First-principles data

Ni2GeSe3 (Imm2) was studied in r2SCAN meta-GGA, where its T_N equals 32 K, its mean-field transition temperature T_MF equals 68 K and its magnon bandwidth equals 130 meV.
Within r2SCAN meta-GGA, Mn₂SnSe₄ (manganese tin selenide) (Pnma, orthorhombic) is found to have a T_N of 74 K.
SrFeZnP (strontium iron zinc phosphide) (P4/nmm, tetragonal) was studied in r2SCAN meta-GGA, where its T_N equals 279 K.
Within r2SCAN meta-GGA, V2RhIr (Cmmm) (remark: The state that began with all its spins parallel has lost its moments, and lies 8.2 meV per spin above this order in r2SCAN, which is far less than parallel spins do in the model. So its spins don't follow the model, and none of these values can be relied on) is found to have a T_N of 70 K, a paramagnetic Curie temperature θ_p of -26 K, a largest spin-wave velocity of 47 km s⁻¹ and a slowest spin-wave velocity v_sw of 26 km s⁻¹.